{"formula": "hexagonal zirconium tin carbide (Zr5Sn3C)", "sg": "#193", "case": "In-on-Sn substitution, 1 in every 12 substituted", "xc": "r2SCAN+rVV10+SOC", "N(E) within ~0.4 eV of EF [states/eV per atom]": 0.535}
{"formula": "tetragonal calcium platinum phosphide (Ca2Pt5P2)", "sg": "#123", "case": "Y-on-Ca substitution (16-fold site), 1 in every 8 substituted", "xc": "r2SCAN", "N(E) within ~0.4 eV of EF [states/eV per atom]": 0.289}
{"formula": "monoclinic Mn-Fe-Pt compound MnFe8Pt3", "sg": "#10", "xc": "HSE06", "remark": "not the ground state", "N(E) within ~0.4 eV of EF [states/eV per atom]": 0.366, "spin polarization ratio near the Fermi energy [%]": -58.03, "largest single-site spin moment (m_max) [Bohr magnetons]": 3.968}
{"formula": "monoclinic lanthanum palladium gallium germanide (LaPdGa2Ge)", "sg": "#5", "xc": "vdW-DF-C09", "N(E) within ~0.4 eV of EF [states/eV per atom]": 0.272}